solute Si at the Σ11 (332) [1-10] symmetric tilt boundary of a bcc W bicrystal, sitting substitutionally on W positions, solute excess counted as 4.25 solute atoms per nm² by r²SCAN → shortest Si-W distance 2.49 Å, Bader charge of the Si solute -0.46 e, expansion normal to the boundary, relative to the clean one -0.22 Å